Simulation summary

Crystal; Symmetry; System; Theory; Remark; Result
trigonal Lu2O; P-3m1, no. 164; -; r²SCAN; -; "DOS near EF (about ±0.2 eV) 0.921 states/eV per atom; average Fermi velocity 3.290 10⁵ m/s; Hill shear modulus 56.40 GPa; Young's modulus (Voigt–Reuss–Hill average) 142.2 GPa; elastic stiffness constant C11 178.9 GPa; elastic stiffness constant C12 50.91 GPa"
orthorhombic Cu2Ti; Cmcm, no. 63; +1.5% [001] uniaxial strain; r²SCAN; -; "DOS near EF (about ±0.2 eV) 0.531 states/eV per atom; strain energy 2.108 meV/atom; uniaxial stress (tension positive) 3.226 GPa"
tetragonal Co2NiSn; P4/mmm, no. 123; -; PBEsol; doubtful: it relaxed to a cell whose proportions differ from the given one's by over 8%; "DOS near EF (about ±0.2 eV) 1.311 states/eV per atom; average Fermi velocity 1.541 10⁵ m/s; spin polarisation in the vicinity of the Fermi level -78.02 %; Hill shear modulus 84.15 GPa; Young's modulus (Voigt–Reuss–Hill average) 220.8 GPa; elastic stiffness constant C11 276.1 GPa"
cubic OsTa3; Pm-3n, no. 223; -; MS2; -; DOS near EF (about ±0.2 eV) 0.583 states/eV per atom
tetragonal Ca2Ir4Si3Ta; P-4m2, no. 115; -; PBEsol; -; "DOS near EF (about ±0.2 eV) 0.580 states/eV per atom; Hill shear modulus 62.72 GPa; Young's modulus (Voigt–Reuss–Hill average) 166.8 GPa; elastic stiffness constant C11 220.7 GPa; elastic stiffness constant C12 140.9 GPa; elastic stiffness constant C13 122.5 GPa"
trigonal GeMn2Rh3; P-3m1, no. 164; at 6 GPa; PBEsol; -; "DOS near EF (about ±0.2 eV) 0.320 states/eV per atom; spin polarisation in the vicinity of the Fermi level 49.30 %; Hill shear modulus 104.6 GPa; Young's modulus (Voigt–Reuss–Hill average) 274.9 GPa; elastic stiffness constant C11 406.5 GPa; elastic stiffness constant C12 182.3 GPa"
cubic IrSn2; Fm-3m, no. 225; -; r²SCAN; -; "DOS near EF (about ±0.2 eV) 0.414 states/eV per atom; average Fermi velocity 8.017 10⁵ m/s; Hill shear modulus 36.89 GPa; Young's modulus (Voigt–Reuss–Hill average) 101.1 GPa; elastic stiffness constant C11 184.0 GPa; elastic stiffness constant C12 101.9 GPa"
rhombohedral CSi8Sn; R3m, no. 160; at 9 GPa; LDA; -; DOS near EF (about ±0.2 eV) 0.160 states/eV per atom
tetragonal AuCrZr2; P4/mmm, no. 123; lattice parameters set to Zr2MoAu values; LDA; -; "DOS near EF (about ±0.2 eV) 1.026 states/eV per atom; average Fermi velocity 3.075 10⁵ m/s"
TiRh3; Pm-3m; +1.2% biaxial strain in the (110) plane; PBEsol; doubtful: the k-mesh, or the interpolation on it, may be too coarse; DOS near EF (about ±0.2 eV) 0.950 states/eV per atom
cubic Mg2OSc6; Fm-3m, no. 225; at 3 GPa; MS-B86bl; -; DOS near EF (about ±0.2 eV) 0.964 states/eV per atom
monoclinic Co2Ni3Pd3; P2/m, no. 10; -2% [010] uniaxial strain; PBEsol; -; "DOS near EF (about ±0.2 eV) 1.140 states/eV per atom; spin polarisation in the vicinity of the Fermi level -66.89 %; maximum local spin moment 1.832 μ_B; strain energy 4.004 meV/atom; uniaxial stress (tension positive) -5.611 GPa"
trigonal Bi2In4NP; P3m1, no. 156; -; PBEsol; -; DOS near EF (about ±0.2 eV) 0.404 states/eV per atom
MoPSb; Cmc21; -0.8% biaxial strain in the (100) plane; r²SCAN; -; "DOS near EF (about ±0.2 eV) 0.199 states/eV per atom; strain energy 2.190 meV/atom; avg. in-plane stress (+ = tension) -2.345 GPa"
rhombohedral B2BaO6Sc; R-3, no. 148; -; r2SCAN-L; -; DOS near EF (about ±0.2 eV) 0.517 states/eV per atom
monoclinic Cu2In5; C2/m, no. 12; -; HSE06; -; DOS near EF (about ±0.2 eV) 0.330 states/eV per atom
tetragonal AgTi2; I4/mmm, no. 139; -; r2SCAN+D3(BJ); -; "DOS near EF (about ±0.2 eV) 0.587 states/eV per atom; average Fermi velocity 3.712 10⁵ m/s"
monoclinic Hf2ReS5Te; Cm, no. 8; -; r2SCAN+D3(BJ); doubtful: the average over energy may be far from the value at the Fermi level itself, and can even change the other way; DOS near EF (about ±0.2 eV) 0.357 states/eV per atom
hexagonal GeRu; P6/mmm, no. 191; -; BEEF-vdW; -; DOS near EF (about ±0.2 eV) 1.330 states/eV per atom
trigonal manganese thiogallate (MnGa2S4); P-3m1, no. 164; -; rVV10; not the ground state; "DOS near EF (about ±0.2 eV) 0.185 states/eV per atom; spin polarisation in the vicinity of the Fermi level 43.54 %; Hill shear modulus 20.50 GPa; Young's modulus (Voigt–Reuss–Hill average) 52.68 GPa; elastic stiffness constant C11 94.81 GPa; elastic stiffness constant C12 32.25 GPa"
orthorhombic CoIrNb2; Pmn2_1, no. 31; (010)-plane biaxial strain: -4.5%, cell clamped out of plane; r²SCAN; -; "DOS near EF (about ±0.2 eV) 0.547 states/eV per atom; strain energy 123.2 meV/atom; avg. in-plane stress (+ = tension) -31.28 GPa"
tetragonal dizirconium silicide (Zr2Si); I4/mcm, no. 140; +1.5% [001] uniaxial strain; HSE06; -; DOS near EF (about ±0.2 eV) 0.297 states/eV per atom
monoclinic Al2Te5; C2/m, no. 12; -; PBEsol; -; DOS near EF (about ±0.2 eV) 0.454 states/eV per atom
hexagonal AlPtZr; P-62m, no. 189; -3% [1-100] uniaxial strain; r²SCAN; doubtful: the average over energy may be far from the value at the Fermi level itself, and can even change the other way; DOS near EF (about ±0.2 eV) 0.617 states/eV per atom
tetragonal FeGa5Lu; P4/mmm, no. 123; -; AM05; -; DOS near EF (about ±0.2 eV) 0.423 states/eV per atom
tetragonal LiPdPtZn; I4/mmm, no. 139; lattice parameters set to PdPtAuZn values; r²SCAN; -; "DOS near EF (about ±0.2 eV) 0.279 states/eV per atom; elastic stiffness constant C11 105.9 GPa; elastic stiffness constant C12 32.29 GPa; elastic stiffness constant C13 46.91 GPa; elastic stiffness constant C33 30.45 GPa; elastic stiffness constant C44 42.71 GPa"
orthorhombic IrNiSr; Imma, no. 74; -0.8% [100] uniaxial strain; r²SCAN; -; "DOS near EF (about ±0.2 eV) 0.658 states/eV per atom; strain energy 0.377 meV/atom; uniaxial stress (tension positive) -1.172 GPa"
Co5Ni3; Cmmm; +2.25% uniaxial strain along [100], other dimensions held; SCAN+rVV10; -; "DOS near EF (about ±0.2 eV) 0.803 states/eV per atom; spin polarisation in the vicinity of the Fermi level -65.47 %; maximum local spin moment 2.013 μ_B"
tetragonal BaCdPt; P4/nmm, no. 129; (001)-plane biaxial strain: +2.4%, cell clamped out of plane; AM05; -; DOS near EF (about ±0.2 eV) 0.315 states/eV per atom
cubic palladium monosilicide (PdSi); Pm-3m, no. 221; at 3 GPa; r²SCAN; doubtful: two programs disagree under PBEsol; "DOS near EF (about ±0.2 eV) 0.299 states/eV per atom; average Fermi velocity 10.21 10⁵ m/s; enthalpy relative to the Pnma phase 322.0 meV/atom"
GeSeTe; -; two-dimensional (2D) nanosheet, biaxially strained in plane by +0.5%; vdW-DF-cx; -; "DOS near EF (about ±0.2 eV) 0.610 states/eV per atom; strain energy 0.599 meV/atom; average in-plane stress σ2D (+ tensile, − compressive) 0.475 N/m"
tetragonal BaGe2Rh2; I4/mmm, no. 139; -; r²SCAN; -; DOS near EF (about ±0.2 eV) 0.242 states/eV per atom